## m-Hf0.5Zr0.5O2 (011) slab in vacuum (P21/c, 8 cation layers), alternating Hf/Zr layers, coverage of 4 H2O per 38 Å² surface cell on each side
r2SCAN+rVV10 results
remark: not checked against measurements; some molecules are loosely bound and turn easily; sensitive to the arrangement of H; the k-mesh can miss a band edge
EA (bulk band edge, higher-vacuum-level surface): 1.04 eV
E_ea relative to the bulk conduction-band edge (face with the lower vacuum energy): 0.99 eV

## a free-standing (011) film of 12 cation layers cut from polar orthorhombic (Pca21) HfO2, polar axis c, bare
r2SCAN+rVV10 results
remark: not checked against measurements; it may have no barrier to the lower form; only metastable; the k-mesh can miss a band edge
depth of the bulk conduction band minimum below the vacuum level of the positive polar face: 0.18 eV
E_vac − E_CBM(bulk) at the negative polar face: 3.21 eV

## free-standing (211) slab of antipolar orthorhombic (Pbca) ZrO2 with 5 cation layers, clean surfaces, biaxial strain ε = +1.5%, indices of the 10.1 × 5.3 × 5.1 Å bulk cell
r2SCAN+rVV10 results
remark: not checked against measurements; the k-mesh can miss a band edge
E_ea relative to the bulk conduction-band edge (mean of both sides): 3.03 eV

## a free-standing (100) film of 6 cation layers cut from β (C2/m) Ga2O3, indexed on a 12.2 × 3.0 × 5.8 Å cell, at -2% biaxial strain, bare
r2SCAN+rVV10 results
remark: not checked against measurements; the k-mesh can miss a band edge
E_ea relative to the bulk conduction-band edge (mean of both sides): 4.35 eV

## wurtzite AlN (11-20) slab model (space group P63mc, 16 cation layers, no substrate), bare surfaces
one-shot HSE06 on r2SCAN+rVV10 orbitals and geometries results
remark: not checked against measurements; the k-mesh can miss a band edge
E_ea relative to the bulk conduction-band edge (mean of both sides): 1.19 eV

## a free-standing (11-20) film of 6 cation layers cut from α (corundum, R-3c) Al2O3, indexed on a 4.8 × 4.8 × 13.0 Å cell, with 2 × (O replaced by 2 F) on each face per 36 Å² cell
r2SCAN+rVV10 results
remark: not checked against measurements; the k-mesh can miss a band edge
E_ea relative to the bulk conduction-band edge (mean of both sides): 2.45 eV

## anatase TiO2 (100) (bulk I41/amd, free-standing slab, 8 cation layers), 2×1 in-plane cell, uptake of 4 HF per face per 72 Å²
one-shot HSE06 on r2SCAN+rVV10 orbitals and geometries results
remark: not checked against measurements; sensitive to the arrangement of H; one-shot gaps come out too wide in this compound; the k-mesh can miss a band edge
electron affinity E_vac − E_C (avg. of both sides): 4.45 eV
calculated bandgap energy (counting any surface states): 4.28 eV

## freestanding GaN thin film with (100) surfaces and 8 cation layers derived from the Fm-3m rocksalt structure, bare surfaces
one-shot HSE06 on r2SCAN+rVV10 orbitals and geometries results
remark: not checked against measurements; the k-mesh can miss a band edge
E_ea relative to the bulk conduction-band edge (mean of both sides): 3.55 eV

## unsupported ultrathin film of rutile-phase GeO2 (P42/mnm) consisting of 4 cation planes parallel to (100), bare surfaces
r2SCAN+rVV10 results
remark: not checked against measurements; the k-mesh can miss a band edge
E_ea relative to the bulk conduction-band edge (mean of both sides): 6.13 eV